r²SCAN+rVV10 with HSE06 band edges run on NaCl(100)/orthorhombic BaTiO3(100) finished: barrier height for holes going from the film to the substrate = -0.122 eV, barrier height for electrons going from the substrate to the film = 3.05 eV
r²SCAN+rVV10 with HSE06 band edges run on MgB7(011)/Ba2HfS4(110) finished: barrier height for holes going from the film to the substrate = 0.861 eV, barrier height for electrons going from the substrate to the film = 1.39 eV
r²SCAN+rVV10 with HSE06 band edges run on CaMg2Bi2(0001)/BaWO4(001) finished: barrier height for holes going from the film to the substrate = 5.63 eV, barrier height for electrons going from the substrate to the film = -0.0177 eV
r²SCAN+rVV10 with HSE06 band edges run on NaCl(110)/CuGaS2(101) finished: barrier height for holes going from the film to the substrate = -3.87 eV, barrier height for electrons going from the substrate to the film = 0.631 eV
r²SCAN+rVV10 with HSE06 band edges run on P3121 GeO2(10-10) on Pnma LaBO3(011) finished: barrier height for holes going from the film to the substrate = -1.77 eV, barrier height for electrons going from the substrate to the film = -3.08 eV
r²SCAN+rVV10 with HSE06 band edges run on ferroelectric orthorhombic ZrO2(100)/ZnAl2S4(100) finished: barrier height for holes going from the film to the substrate = -2.06 eV, barrier height for electrons going from the substrate to the film = 0.0335 eV
r²SCAN+rVV10 with HSE06 band edges run on InP(110)/Ag2O3(010) finished: barrier height for holes going from the film to the substrate = 1.01 eV, barrier height for electrons going from the substrate to the film = 0.689 eV
r²SCAN+rVV10 with HSE06 band edges run on R-3c Fe2O3(0001) on P3121 AlPO4(0001) finished: barrier height for holes going from the film to the substrate = 1.70 eV, barrier height for electrons going from the substrate to the film = -2.70 eV
r²SCAN+rVV10 with HSE06 band edges run on MgGeN2(120)/monoclinic BiVO4(11-1) finished: barrier height for holes going from the film to the substrate = 0.419 eV, barrier height for electrons going from the substrate to the film = 1.45 eV
r²SCAN+rVV10 with HSE06 band edges run on Pnma TaVO5(100) on Fm-3m LiCl(100) finished: barrier height for holes going from the film to the substrate = -2.02 eV, barrier height for electrons going from the substrate to the film = -6.41 eV
r²SCAN+rVV10 with HSE06 band edges run on La2O2Te(101)/Ba4As2O(101) finished: barrier height for holes going from the film to the substrate = -0.703 eV, barrier height for electrons going from the substrate to the film = 0.781 eV
r²SCAN+rVV10 with HSE06 band edges run on Na3OCl(100)/NaScO2(10-14) finished: barrier height for holes going from the film to the substrate = 0.160 eV, barrier height for electrons going from the substrate to the film = -1.97 eV